amorphous HfO2 with 6.7 OH per nm², reaction Hf(NMe2)4 → HfC8H24N4(H)* (in which the surface's O-H bond parts, with what it took from the surface in brackets; Hf(NMe2)4 = tetrakis(dimethylamido)hafnium) at a full inhibitor layer of HCOOH (bound by HCOOH + OH* → CHO2* + H2O; 6.7 per nm²), less one molecule per cell,, 1.19 nm² cell, gas at 10 Pa | transition-state theory on ωB97M-V//r²SCAN+rVV10 (remark: not checked against measurements; an unconfirmed saddle; one patch of a glass that a learned potential made; with estimated vibrations) | log10 of the forward rate constant from the adsorbed state (s⁻¹) at 250 °C 3.8